Calculated properties

Calculations on a Zn atom (bonded to 4 O; 3.55 Å from the defect) at an O vacancy (charge +2; the missing O was bonded to 1 Ga and 2 Zn; nearest metals Ga at 1.8 Å, Zn at 2.1 Å, Zn at 2.5 Å, Zn at 3.2 Å and Zn at 3.6 Å) in amorphous gallium-zinc oxide (1:5 Ga:Zn) with LAK on r2SCAN geometries (remark: such values missed their lab check; a learned potential made the glass) yield a C_Q(⁶⁷Zn) of 19.3 MHz.